When aqueous-phase Si–O bond cleavage by H2O in a Si(CH3)2F-OSiH3 cluster model of low-k organosilicate glass (microsolvated by 3 additional waters, in pure water, associative channel) is calculated with ωB97M-V/SMD//B3LYP-D4 (remark: this method missed its lab check; the change with temperature is unreliable), the Gibbs energy barrier at 80 °C (largest rise from the reactants or any minimum reached first) is 104.0 kJ/mol, the log10 of the Eyring rate per bond in s⁻¹ (80 °C, in pure water) is -2.5, the Gibbs energy barrier at 160 °C (largest rise from the reactants or any minimum reached first) is 117.5 kJ/mol and the log10 of the Eyring rate per bond in s⁻¹ (160 °C, in pure water) is -1.2. When the oxidation of the Ge–Si bond in SiGe (modeled as a Ge(OH)3-SiH3 cluster) by H2O2 together with F⁻ in aqueous solution (3 extra explicit H2O, preassociated etchant at 1 mol/L, multistep oxidation) is calculated with ωB97M-V/SMD//B3LYP-D4 (remark: this method missed its lab check; the change with temperature is unreliable; B3LYP-D4 and ωB97M-V disagree, so the saddle may be misplaced; ωB97M-V's barriers for Ge and SiGe are far above those from measured etch rates), the Gibbs energy barrier at 80 °C (largest rise from the reactants or any minimum reached first) is 88.9 kJ/mol and the log10 of the Eyring rate per bond in s⁻¹ (80 °C, 1 mol/L of preassociated etchant) is -0.3. We ran ωB97M-V/SMD//B3LYP-D4 on aqueous-phase Si–H scission by OH⁻ in the Si(SiH3)3-H cluster model of Si (with 4 extra explicit water molecules and 1 M etchant, via an associative route) (remark: this method missed its lab check; the change with temperature is unreliable) and found that its Gibbs energy barrier at 80 °C (largest rise from the reactants or any minimum reached first) is 86.1 kJ/mol and its log10 of the Eyring rate per bond in s⁻¹ (80 °C, 1 mol/L of etchant) is 0.1. We ran ωB97M-V/SMD//B3LYP-D4 on the aqueous cleavage of the Si-Ge bond of SiHF2-GeH3 (a cluster model of SiGe) by F⁻ (3 further explicit waters, etchant at 1 mol/L, associative path) (remark: this method missed its lab check; the change with temperature is unreliable; ωB97M-V's barriers for Ge and SiGe are far above those from measured etch rates) and found that its Gibbs energy barrier at 80 °C (largest rise from the reactants or any minimum reached first) is 44.9 kJ/mol and its log10 of the Eyring rate per bond in s⁻¹ (80 °C, 1 mol/L of etchant) is 6.2. When the cleavage of the Al–As bond by HCl in water for the AlCl2(H2O)-AsH2 cluster model of AlAs (via initial addition of the incoming ligand to the metal, 1 M etchant as a preformed complex, 3 added explicit waters) is calculated with ωB97M-V/SMD//B3LYP-D4 (remark: this method missed its lab check; the change with temperature is unreliable; the metal has fewer neighbors than in many solids, so may react far more easily than its film; the metal may hold too few waters; ωB97M-V's barriers on metals are below measured ones), the Gibbs energy barrier at 80 °C (largest rise from the reactants or any minimum reached first) is 48.0 kJ/mol and the log10 of the Eyring rate per bond in s⁻¹ (80 °C, 1 mol/L of preassociated etchant) is 5.8. We ran ωB97M-V/SMD//B3LYP-D4 on the aqueous cleavage of the Si-C bond of Si(OH)2-CH2 in the ring Si(OH)2CH2(SiH2CH2) (a cluster model of SiC or SiCO) by acid hydrolysis with H3O⁺ (microsolvated by 3 additional H2O, c(etchant) = 1 mol/L, direct path without an adduct) (remark: this method missed its lab check; the change with temperature is unreliable; probably too high, as the hydronium must stay beside the bond) and found that its Gibbs energy barrier at 80 °C (largest rise from the reactants or any minimum reached first) is 126.3 kJ/mol, its log10 of the Eyring rate per bond in s⁻¹ (80 °C, 1 mol/L of etchant) is -5.8, its Gibbs energy barrier at 160 °C (largest rise from the reactants or any minimum reached first) is 142.1 kJ/mol and its log10 of the Eyring rate per bond in s⁻¹ (160 °C, 1 mol/L of etchant) is -4.2. When the aqueous cleavage of the Si-Si bond of SiF-Si at a corner of a ten-atom cage cut from silicon and capped with H, as on a (111) face (a cluster model of silicon) by acid hydrolysis with H3O⁺ (with 3 extra explicit water molecules and 1 M etchant, via an associative route) is calculated with ωB97M-V/SMD//B3LYP-D4 (remark: this method missed its lab check; the change with temperature is unreliable; rough, as its top isn't a saddle; a lower path may exist; probably too high, as the hydronium must stay beside the bond), the Gibbs energy barrier at 80 °C (largest rise from the reactants or any minimum reached first) is 176.7 kJ/mol, the log10 of the Eyring rate per bond in s⁻¹ (80 °C, 1 mol/L of etchant) is -13.3, the Gibbs energy barrier at 160 °C (largest rise from the reactants or any minimum reached first) is 193.8 kJ/mol and the log10 of the Eyring rate per bond in s⁻¹ (160 °C, 1 mol/L of etchant) is -10.4. When the aqueous cleavage of the Mo-O bond of MoO2(OH)-OMoO2OH (a cluster model of MoO3) by Cl⁻ (3 further explicit waters, etchant at 1 mol/L, a path on which the metal first binds the new group) is calculated with ωB97M-V/SMD//B3LYP-D4 (remark: this method missed its lab check; the change with temperature is unreliable; the vibrations don't confirm a saddle; the metal has fewer neighbors than in many solids, so may react far more easily than its film; the metal may hold too few waters; ωB97M-V's barriers on metals are below measured ones; forms with a further bridge, which can be much lower, were left out), the Gibbs energy barrier at 80 °C (largest rise from the reactants or any minimum reached first) is 42.6 kJ/mol and the log10 of the Eyring rate per bond in s⁻¹ (80 °C, 1 mol/L of etchant) is 6.6. When the Si–Br cleavage reaction of SiH3-Br with HF2⁻ in water (with 3 extra explicit water molecules and 1 M etchant, via an associative route) is calculated with ωB97M-V/SMD//B3LYP-D4 (remark: this method missed its lab check; the change with temperature is unreliable; rough, as its top isn't a saddle), the Gibbs energy barrier at 80 °C (largest rise from the reactants or any minimum reached first) is 31.4 kJ/mol and the log10 of the Eyring rate per bond in s⁻¹ (80 °C, 1 mol/L of etchant) is 8.2. We ran ωB97M-V/SMD//B3LYP-D4 on the aqueous reaction Si(OH)3-N(SiH3)2 + H3PO4 + H3O⁺ (Si–N cleavage, silicon nitride cluster model) (associative reaction path, 1 M etchant as a preformed complex, 3 added explicit waters) (remark: this method missed its lab check; the change with temperature is unreliable; ωB97M-V's Si-N barriers are far below those from measured etch rates) and found that its Gibbs energy barrier at 80 °C (largest rise from the reactants or any minimum reached first) is 70.1 kJ/mol, its log10 of the Eyring rate per bond in s⁻¹ (80 °C, 1 mol/L of preassociated etchant) is 2.5, its Gibbs energy barrier at 160 °C (largest rise from the reactants or any minimum reached first) is 87.6 kJ/mol and its log10 of the Eyring rate per bond in s⁻¹ (160 °C, 1 mol/L of preassociated etchant) is 2.4. When Si-Si bond cleavage in Si(OH)3-SiH(SiH3)2 (a cluster model of silicon) by HF2⁻ in aqueous solution (with 3 extra explicit water molecules and 1 M etchant, via an associative route) is calculated with ωB97M-V/SMD//B3LYP-D4 (remark: this method missed its lab check; the change with temperature is unreliable), the Gibbs energy barrier at 80 °C (largest rise from the reactants or any minimum reached first) is 56.9 kJ/mol and the log10 of the Eyring rate per bond in s⁻¹ (80 °C, 1 mol/L of etchant) is 4.5. We ran ωB97M-V/SMD//B3LYP-D4 on the cleavage of the Si–O bond by HF in water for the Si(OH)2F-OSi(OH)3 cluster model of SiO2 (1 further explicit water, etchant at 1 mol/L, associative path) (remark: this method missed its lab check; the change with temperature is unreliable) and found that its Gibbs energy barrier at 80 °C (largest rise from the reactants or any minimum reached first) is 64.9 kJ/mol and its log10 of the Eyring rate per bond in s⁻¹ (80 °C, 1 mol/L of etchant) is 3.3. When the aqueous cleavage of the Hf-N bond of HfF3-NH2 (a cluster model of the oxidised surface of a nitride of Hf) by HF2⁻ (3 further explicit waters, etchant at 1 mol/L, a path on which the metal first binds the new group) is calculated with ωB97M-V/SMD//B3LYP-D4 (remark: this method missed its lab check; the change with temperature is unreliable; the metal has fewer neighbors than in many solids, so may react far more easily than its film; the metal may hold too few waters; ωB97M-V's barriers on metals are below measured ones), the Gibbs energy barrier at 80 °C (largest rise from the reactants or any minimum reached first) is 46.0 kJ/mol and the log10 of the Eyring rate per bond in s⁻¹ (80 °C, 1 mol/L of etchant) is 6.1. When the aqueous cleavage of the Ge-Si bond of Ge(SiH3)3-SiH3 (a cluster model of SiGe) by NH2O⁻ (3 further explicit waters, etchant at 1 mol/L, direct path with no adduct) is calculated with ωB97M-V/SMD//B3LYP-D4 (remark: this method missed its lab check; the change with temperature is unreliable; rough, as its top isn't a saddle; ωB97M-V's barriers for Ge and SiGe are far above those from measured etch rates), the Gibbs energy barrier at 80 °C (largest rise from the reactants or any minimum reached first) is 145.7 kJ/mol and the log10 of the Eyring rate per bond in s⁻¹ (80 °C, 1 mol/L of etchant) is -8.7. When the wet-etch step in which OH⁻, with N(CH3)4⁺ present, breaks the Si-Si bond of SiF2-Si on an edge of a ten-atom silicon cluster terminated by H (cluster model of the (100) Si face), in aqueous solution (associative reaction path, 1 M etchant as a preformed complex, 3 added explicit waters) is calculated with ωB97M-V/SMD//B3LYP-D4 (remark: this method missed its lab check; the change with temperature is unreliable; rough, as its top isn't a saddle), the Gibbs energy barrier at 80 °C (largest rise from the reactants or any minimum reached first) is 44.8 kJ/mol and the log10 of the Eyring rate per bond in s⁻¹ (80 °C, 1 mol/L of preassociated etchant) is 6.2. When H3PO4 attack on the Si–N bond of Si(SiH3)2(NH2)–NHSiH3 (SiRN cluster model) in water (with 3 extra explicit water molecules and 1 M etchant, via an associative route) is calculated with ωB97M-V/SMD//B3LYP-D4 (remark: this method missed its lab check; the change with temperature is unreliable; rough, as its top isn't a saddle; ωB97M-V's Si-N barriers are far below those from measured etch rates), the Gibbs energy barrier at 80 °C (largest rise from the reactants or any minimum reached first) is 29.9 kJ/mol, the log10 of the Eyring rate per bond in s⁻¹ (80 °C, 1 mol/L of etchant) is 8.4, the Gibbs energy barrier at 160 °C (largest rise from the reactants or any minimum reached first) is 45.8 kJ/mol and the log10 of the Eyring rate per bond in s⁻¹ (160 °C, 1 mol/L of etchant) is 7.4.